With HSE06, we obtain for the (Al_Ga–Oᵢ) defect complex in Ga1 In1 O4 Zn1 in No. 10 (Ga and Zn ordered in rows, charge +1, spin 1/2, about Cs symmetry, nucleus: Al with 5 O at 1.81 to 1.95 Å, part of the defect, 1.95 Å from the atom with the most spin) (remark: the isotropic part lacks core polarization) an isotropic hyperfine parameter a for ²⁷Al of -6.17 MHz and a ²⁷Al anisotropic hyperfine constant b (A∥ = a + 2b) of 0.99 MHz.
With DD-PBE0 on HSE06 geometries, we obtain for the Al_La defect in A-La₂O₃ (charge -1, spin 1/2, about Cs symmetry, nucleus: Al with 4 O at 1.79 to 1.81 Å, part of the defect, 3.92 Å from the atom with the most spin) (remark: the cell is far too small for this state; the isotropic part lacks core polarization) an isotropic hyperfine parameter a for ²⁷Al of 16.3 MHz and a ²⁷Al anisotropic hyperfine constant b (A∥ = a + 2b) of 0.40 MHz.
Calculations on the V_Al defect in 2H-AlN (charge -1, spin 1, about Cs symmetry, nucleus: Al with 4 N at 1.86 to 1.90 Å, 1.89 Å from the atom with the most spin) with r2SCAN on HSE06 geometries (remark: the isotropic part lacks core polarization) yield an isotropic hyperfine parameter a for ²⁷Al of -12.3 MHz and a ²⁷Al anisotropic hyperfine constant b (A∥ = a + 2b) of 0.50 MHz.
Calculations on the Feᵢ defect in corundum (Al₂O₃) (charge +1, spin 3/2, about Ci symmetry, nucleus: Al with 6 O at 1.84 to 1.98 Å, 3.68 Å from the atom with the most spin, mean of 2 alike) with PBEsol on HSE06 geometries (remark: the isotropic part lacks core polarization) yield an isotropic hyperfine parameter a for ²⁷Al of 3.94 MHz and a ²⁷Al anisotropic hyperfine constant b (A∥ = a + 2b) of 0.56 MHz.
With PBEsol on HSE06 geometries, we obtain for the (Al_Si–Hᵢ) defect complex in α-quartz SiO₂ in No. 154 (charge +1, spin 1/2, about C1 symmetry, nucleus: Al with 4 O at 1.66 to 1.83 Å, part of the defect, 1.76 Å from the atom with the most spin) (remark: HSE06, which gave the structure, may spread the hole too far; the isotropic part lacks core polarization) an isotropic hyperfine parameter a for ²⁷Al of -19.2 MHz and a ²⁷Al anisotropic hyperfine constant b (A∥ = a + 2b) of 0.54 MHz.